{"compound": "AlSeBr7", "space_group": "Pc", "method": "r2SCAN+rVV10", "net spin moment [μ_B/atom]": 0.00}
{"compound": "Cu3PaSe4", "space_group": "P-43m", "method": "r2SCAN+rVV10", "net spin moment [μ_B/atom]": 0.00}
{"compound": "Co₁₃Ir₂", "space_group": "P1̄", "method": "r2SCAN meta-GGA", "net spin moment [μ_B/atom]": 1.75}
{"compound": "HgCrO4", "space_group": "I41/amd", "method": "r2SCAN+U", "net spin moment [μ_B/atom]": 0.00}
{"compound": "cadmium(II) chloride (CdCl₂)", "space_group": "P3̄m1", "method": "r2SCAN+rVV10", "net spin moment [μ_B/atom]": 0.00}
{"compound": "NbNi2", "space_group": "Immm", "method": "revTPSS", "net spin moment [μ_B/atom]": 0.00}
{"compound": "La₂CrO₆", "space_group": "C2/c", "method": "r2SCAN meta-GGA", "net spin moment [μ_B/atom]": 0.00}
{"compound": "Li₃AlP₂", "space_group": "Cmce", "method": "r2SCAN+rVV10", "net spin moment [μ_B/atom]": 0.00}
{"compound": "RbMgBO3", "space_group": "P213", "method": "r2SCAN meta-GGA", "net spin moment [μ_B/atom]": 0.00}
{"compound": "CaSn", "space_group": "Cmcm", "method": "r2SCAN meta-GGA", "net spin moment [μ_B/atom]": 0.00}
{"compound": "claudetite I (arsenic(III) oxide)", "method": "r2SCAN+rVV10", "net spin moment [μ_B/atom]": 0.00}
{"compound": "Ti₃Si₃As₂Te", "space_group": "Pmmn", "method": "r2SCAN meta-GGA", "net spin moment [μ_B/atom]": 0.00}
{"compound": "neptunium sesquitelluride (Np₂Te₃)", "space_group": "Pnma", "method": "r2SCAN+rVV10", "net spin moment [μ_B/atom]": 0.00}
{"compound": "KRh₃O₆", "space_group": "P6̄m2", "method": "r2SCAN meta-GGA", "remark": "the magnetic order is undecided", "net spin moment [μ_B/atom]": 0.08}
{"compound": "zinc tin nitride (ZnSnN₂)", "space_group": "P3m1", "method": "HSE06 hybrid DFT", "net spin moment [μ_B/atom]": 0.00}
{"compound": "Ca₃Pd₁₂Ag", "space_group": "Im3̄m", "method": "BEEF-vdW", "net spin moment [μ_B/atom]": 0.00}